DFT results

Q: What does r2SCAN ΔSCF on r2SCAN+rVV10 geometries give for a surface Zr atom (bonded to 7 O; 2.0 Å below the surface's top heavy atom; one of 6 alike) of surface-hydroxylated m-ZrO2(-111) (4.5 OH_br/nm²) (remark: its lab check passed, but had no case like this; its calibration, in a metal, may not carry over; less sure for a transition metal in a compound)?
A: The Zr 3d5/2 photoelectron peak position on a vacuum-referenced binding-energy scale calibrated with one experimental line is 186.24 eV.

Q: What does HSE06 ΔSCF on r2SCAN+rVV10 geometries give for a Zr atom (bonded to 4 Cl, and to O of the surface) of intact adsorbed ZrCl4 on trimethylsilylated α-cristobalite SiO2(101) (2.4 OSiMe3/nm², 2.4 OH/nm²) (coverage 0.61 per nm²) (remark: its lab check passed, but had no case like this; one of several forms of this termination; its calibration, in a metal, may not carry over; less sure for a transition metal in a compound)?
A: The Zr 3d5/2 BE (vs. E_vac of the adsorbate-free surface, one-point calibration to experiment) is 187.89 eV.